{"formula": "Ta5Rh", "sg": "No. 123", "xc": "hybrid DFT (HSE06)", "average DOS within approximately ±0.4 eV of the Fermi level [states/eV per atom]": 0.645}